Simulation summary

Mg2GeSiO6 [R3]
functional: PBEsol
effective mass of electrons: 0.38 m0